PET-OMat-S (machine-learned potential) predicts that LiH2OCl (space group Cmcm, No. 63) ((100) plane strained biaxially by +1.5%, remaining dimensions unchanged) has a lowest optical phonon frequency at Γ (imaginary shown as negative) of -31.48 cm⁻¹.
SevenNet-l3i5 (machine-learned potential) gives double perovskite BiCuCs2Cl6 (remark: without LO-TO splitting) a top zone-centre optical mode of 230 cm⁻¹.
MACE-MPA-0 (machine-learned potential) predicts that Cu4MgO5 (space group R-3m, No. 166) has a lowest optical phonon frequency at Γ (imaginary shown as negative) of -166.0 cm⁻¹.
r²SCAN+D3(BJ) gives W2Re2Se7Te (space group Pm) an atomic volume of 20.9 A^3/atom.
WC predicts that rock-salt titanium(IV) carbide (space group Fm-3m, No. 225) has a DOS within ~0.2 eV of EF of 0.150 states/eV per atom.
GFN1-xTB (tight binding) predicts that zinc-blende Si0.5Ge0.5 has a Voigt–Reuss–Hill shear modulus of 39.23 GPa, a modulus of elasticity (Hill average) of 100.5 GPa, an energy relative to the P3m1 phase of 1.37 meV/atom, a Hill-averaged Poisson ratio of 0.281 and an empirically predicted hardness HV of 5.923 GPa.
DFT-PBEsol predicts that δ3-molybdenum mononitride (uniaxially strained by +3% along [0001]) has a DOS within ~0.4 eV of EF of 0.445 states/eV per atom, a strain energy of 17.28 meV/atom and an axial stress under uniaxial loading (tensile positive) of 18.28 GPa.
DFT (LDA) predicts that SnSiO4 (space group Cmmm) has an enthalpy of formation of -2.48 eV atom⁻¹.
DFT (LDA) predicts that In2NP (space group P3m1) (at 1.5 GPa) has an atomic volume of 19.3 A^3/atom.
DFT-r2SCAN gives Zr3Si3N8 (space group C2, No. 5) (at 8 gigapascals) a longest N–X distance (X = first-shell neighbor) of 1.829 Å and a volume change of -4.147 %.
DFT-r2SCAN gives enargite Cu3AsS4 a longest S–X distance (X = first-shell neighbor) of 2.305 Å.
DFT-PBE predicts that NiFeB2 (space group Amm2, No. 38) (under biaxial strain of -1.2% in the (001) plane) has an a-axis length of 2.959 Å, a cell parameter along the b axis of 2.879 Å, a cell parameter along the c axis of 7.418 Å, a D_calc of 7.156 g/cc, an average nearest-neighbour interatomic distance of 1.967 Å and a shortest center-to-vertex distance in the Fe coordination polyhedron of 2.131 Å.
When unstrained AlAs (F-43m) is measured, the smallest direct gap is 3.0 eV (approximate). HSE06@PBE predicts that wurtzite aluminium arsenide (space group P6_3mc, No. 186) (uniaxially strained by -3.6% along [11-20]) has a calculated minimum vertical band gap of 2.444 eV.
DFT-PBE predicts that Cu2Sc3GaO8 (space group R-3m) (+1.5% biaxial strain in the (11-20) plane) has a maximum site-projected spin moment of 0.592 Bohr magnetons, a strain energy of 3.086 meV/atom and a mean in-plane stress σ∥ (positive = tensile) of 2.901 GPa.
PW91 gives RbH8InN4 (space group P4/n, No. 85) a me* of 0.42 m_e.
PET-OMat-S (machine-learned potential) predicts that In2GaN2Sb (space group Imm2) has a Voigt–Reuss–Hill shear modulus of 35.00 GPa, a modulus of elasticity (Hill average) of 92.30 GPa, a Hill-averaged Poisson ratio of 0.319, a polycrystalline P-wave velocity of 4.543 km s⁻¹, a polycrystalline shear wave velocity of 2.344 km s⁻¹ and a Debye characteristic temperature from elastic data of 290.2 K.
rVV10 gives PtOSe (space group P3m1, No. 156) an atomic volume of 15.8 A^3/atom.
PET-OMAD-S (machine-learned potential) gives CaCu5 (space group P6/mmm) an atomic volume of 14.5 A^3/atom.
PBE+D3(BJ) predicts that MoWS3Te (space group P3m1, No. 156) (under biaxial strain of +3% in the (0001) plane) has an a-axis length of 3.329 Å, a cell parameter along the c axis of 12.29 Å, a D_calc of 7.087 g/cc, an average nearest-neighbour interatomic distance of 2.482 Å, a shortest center-to-vertex distance in the S coordination polyhedron of 2.425 Å and a longest S–X distance (X = first-shell neighbor) of 2.444 Å.
MACE-MPA-0 (machine-learned potential) gives NiPd2TiSi4 (space group Pm, No. 6) (remark: without LO-TO splitting) a top zone-centre optical mode of 342 cm⁻¹.
PET-OMat-S (machine-learned potential) gives Cd4SSe2Te (space group P3m1, No. 156) a bulk modulus B0 of 43 GPa.
DFT-PBE gives Al5Ni3CoRu (space group Amm2, No. 38) (uniaxially strained by -3% along [010]) a net magnetization of 0.11 μ_B/atom.
DFT-PBEsol gives V2ScN2Br (space group P-6m2, No. 187) (uniaxially strained by +4.5% along [1-100]) an a-axis length of 3.168 Å, a cell parameter along the c axis of 9.206 Å, a D_calc of 5.427 g/cc, an average nearest-neighbour interatomic distance of 2.086 Å, a shortest center-to-vertex distance in the V coordination polyhedron of 1.974 Å and a longest V–X distance (X = first-shell neighbor) of 2.021 Å.
DFT-PBEsol predicts that In2NAs (space group P-4m2, No. 115) has a Voigt–Reuss–Hill shear modulus of 30.06 GPa, a modulus of elasticity (Hill average) of 80.59 GPa, an elastic stiffness constant C11 of 135.4 GPa, an elastic stiffness constant C12 of 59.38 GPa, an elastic stiffness constant C13 of 70.66 GPa and an elastic stiffness constant C33 of 93.70 GPa.